Computed values

1. C20H30F6FeP (C2/m): r2SCAN+rVV10 calculated smallest direct gap 1.34 eV
2. La4GaTeSe2 (P2/m): r2SCAN+rVV10 G 30.5 GPa, E 78.6 GPa, ν 0.29, crystallographic density Dx 6.22 g cm⁻³, hydrostatic bulk modulus 62.6 GPa, universal anisotropy 2.9
3. YRhAl4 (Cmcm): r2SCAN second-order elastic constant C44 51.9 GPa, second-order elastic constant C55 73.9 GPa, second-order elastic constant C66 57.6 GPa
4. LaNiSi (I41md): r2SCAN reflectance dip wavelength 460 nm, reflectance at the dip 39 %
5. Pd2CuAu (P4/mmm): r2SCAN volume 14.7 Å^3/atom
6. Ba2Mn(OH)6 (P21/c): HSE06 calculated energy gap 3.94 eV
7. LiPtIO6 (P-31c): r2SCAN energy above the convex hull 19 meV per atom, energy of cohesion 3.59 eV atom⁻¹, crystallographic density Dx 6.68 g cm⁻³, formation enthalpy with spin-orbit coupling -0.749 eV atom⁻¹
8. CaMg4Ge3 (P4/mmm): r2SCAN ε2 at 3 eV excluding the intraband (Drude) term 25, ε2 at 5 eV excluding the intraband (Drude) term 7.8
9. V6AuAs (Pm-3): r2SCAN magnitude of the As quadrupole coupling constant 12.7 MHz, highest As NQR frequency 6.34 MHz
10. BaNiIn3 (I4mm): r2SCAN ρλ along the worst axis 18.7 ×10⁻¹⁶ Ω m²
11. EuFe2As2 (I4/mmm): r2SCAN average partial charge on europium by Bader partitioning 1.40 e, average partial charge on iron by Bader partitioning 0.47 e, average partial charge on arsenic by Bader partitioning -1.17 e
12. LaMg4Zn2 (P42/mnm): r2SCAN density of electronic states at εF 0.46 per eV per atom
13. Fe22ZnC6 (Fm-3m): r2SCAN E_f 0.10 eV atom⁻¹
14. Rb2BeGeCl6 (R3m): r2SCAN+rVV10 conduction-band effective mass 0.57 m0
15. CsNa2PS4 (I-42m): r2SCAN+rVV10 E_f -1.10 eV atom⁻¹
16. Sc8Ru2Ag (Imm2): r2SCAN K0 83 GPa
17. MgAg3In (P21/c): r2SCAN unscreened plasma frequency 5.41 eV, r.m.s. Fermi speed 8.46 ×10⁵ m/s, ρ0λ product 15.5 ×10⁻¹⁶ Ω m², ħω_p,min 5.05 eV, largest intraband plasma frequency 5.72 eV, ρλ along the most favorable axis 14.2 ×10⁻¹⁶ Ω m²
18. La4As3Se (Pmmm): r2SCAN+rVV10 ε2 at 0.5 eV excluding the intraband (Drude) term 2.4, ε2 at 0.75 eV excluding the intraband (Drude) term 0.68, ε2 at 1 eV excluding the intraband (Drude) term 0.32, ε2 at 1.25 eV excluding the intraband (Drude) term 0.39, ε2 at 1.5 eV excluding the intraband (Drude) term 1.6, ε2 at 2 eV excluding the intraband (Drude) term 6.1
19. ZrMn4Pt15 (P4/mmm): r2SCAN average Bader volume of Zr 11.2 Å^3, average Bader volume of Mn 9.7 Å^3, average Bader volume of Pt 17.0 Å^3
20. La4As2PS (P2/m): r2SCAN+rVV10 second-order elastic constant C46 20.8 GPa
21. U2Ni3PtSi4 (P-4m2): r2SCAN magnitude of ms(U) with SOC 2.01 μB, net spin moment μS from a spin-orbit calculation 0.00 μB per formula unit
22. MgPd12Al3 (P4/mmm): r2SCAN ε2 at 3 eV excluding the intraband (Drude) term 12, ε2 at 5 eV excluding the intraband (Drude) term 5.5
23. La6GeP2S3 (C2/m): r2SCAN+rVV10 n(La 5d) per atom summed over filled states 2.0, n(La 4f) per atom summed over filled states 0.2, occupied La 4f band centre relative to EF -2.26 eV, n(Ge 4s) per atom summed over filled states 1.3, occupied Ge 4s band centre relative to EF -7.54 eV, n(Ge 4p) per atom summed over filled states 3.0
24. RaCu2O2 (I41/amd): r2SCAN electron DOS mass mde 0.41 m0, NC (300 K) 6.7e+18 cm^-3, CB1–CB2 separation 0.29 eV, effective mass of a hole (m*h) 1.2 m0, mdh* 1.7 m0, effective density of states for holes at T = 300 K 5.4e+19 cm^-3